DFT results

- reaction Mo(PhEt)2* → Mo(PhEt)* + PhEt* on Mo(110) precovered with 4.6 H per nm², 1.75 nm² cell, PhEt: ethylbenzene: rev-vdW-DF2 (remark: this method missed its lab check on clean surfaces' barriers; the path may rise further; only an estimate, as no saddle converged) activation barrier from the adsorbed reactant 1.11 eV
- the reaction Ru(Me-amd)2(CO)2* → Ru(Me-amd)2(CO)* + CO* on Ru(0001), Me-amd: N,N'-dimethylacetamidinate: r2SCAN+rVV10//rev-vdW-DF2 (remark: the same calculation in rev-vdW-DF2 missed its lab check) activation barrier from the adsorbed reactant 0.49 eV, energy of the transition state relative to the gas-phase reactant -3.82 eV